We ran r2SCAN+rVV10 on rev-vdW-DF2 geometries on an ordered monolayer of the alkyne C10H18 (R-C≡CH → RCC* + ½ H2, R = octyl) on adsorbate-free Ni(111) surface (molecules packed at 3.85 per nm², 1 to a cell) (remark: not checked against measurements; uncertain by about 0.2 μB) and found that its change in the ferromagnetic slab's spin moment on coating is -1.1 μB per molecule.
We ran r2SCAN+rVV10 on rev-vdW-DF2 geometries on an ordered monolayer of the phosphonic acid C18H39O3P (R-PO(OH)2 → RPO3* + H2, R = octadecyl) on adsorbate-free Co(0001) surface (molecules packed at 4.76 per nm², 1 to a cell) (remark: not checked against measurements; uncertain by about 0.2 μB) and found that its change in the ferromagnetic slab's spin moment on coating is 0.9 μB per molecule.